Task: estimate the ωB97X-D3(BJ) result for the reactant complex of the gas-phase protolysis NbH3Cp2 + HI → NbH3CpI + CpH (singlet).
Answer: Nb–C distance (bond broken in the reaction) 2.37 Å, Mayer bond order of the Nb–C bond broken in the reaction 2.08, H–I distance (bond broken in the reaction) 1.66 Å, Mayer bond order of the H–I bond broken in the reaction 0.82, Nb-I internuclear distance for the bond formed in going from reactants to products 4.32 Å and Nb–I Mayer BO (bond made in the reaction) 0.07